Calculated properties

r²SCAN+D3(BJ) gives antimony sesquioxide (P21/m, No. 11) (pressure: 6 GPa) (remark: doubtful) a hole mass (harmonic mean over directions) of 0.820 m_e.
GGA-PBEsol predicts that magnesium monosulfide (P63mc, No. 186) has a hole mass (harmonic mean over directions) of 0.745 m_e.
LMBJ predicts that AlInSi2S6 (P312, No. 149) has a hole mass (harmonic mean over directions) of 2.593 m_e.
rVV10 predicts that C18H8N4O2 (C2/m) (at 1 GPa) has a hole mass (harmonic mean over directions) of 1.757 m_e.
rev-vdW-DF2 gives Bi4Sn3O12 (I4/mmm, No. 139) a hole mass (harmonic mean over directions) of 1.409 m_e.
TASK gives InGaB2N4 (P3m1, No. 156) a hole mass (harmonic mean over directions) of 0.658 m_e and a median energy of the optical transitions of 9.299 eV.
TASK gives lead(II) carbonate (Pmmn, No. 59) (pressure: 4 GPa) (remark: doubtful) a hole mass (harmonic mean over directions) of 2.622 m_e.
DFT-LDA gives calcium metavanadate (C2/m, No. 12) (ε_[010] = -0.5%, uniaxial) a hole mass (harmonic mean over directions) of 3.057 m_e.